Calculated properties

amorphous SiO<sub>2</sub> surface with an OH density of 4.1 nm⁻², reaction O-H* + AlMe3 → O-AlMe2* + CH4 (AlMe3 = trimethylaluminium) at a full inhibitor layer of bis(dimethylamino)dimethylsilane (bound by SiMe2(NMe2)2 + H* → SiC4H12N* + C2H7N; 2.1 per nm²), less one molecule per cell,, A = 1.45 nm², P = 10 Pa; transition-state theory on ωB97M-V//r2SCAN+rVV10 (remark: not checked against measurements; one patch of a glass that a learned potential made; the reference layer relaxed to a lower form; the slab has a lower form; with estimated vibrations); Arrhenius activation energy of the reaction from the adsorbed state (250 °C): 0.86 eV; log10 of the rate constant of the reaction from the adsorbed state in s⁻¹ (250 °C): 4.8; log10 of the reverse rate constant in s⁻¹ (250 °C): -5.3; Arrhenius activation energy of desorption of the gaseous product (250 °C): 0.09 eV; log10 of the rate constant of desorption of the gaseous product in s⁻¹ (250 °C): 12.0; log10 of the reaction probability per collision (250 °C): -2.1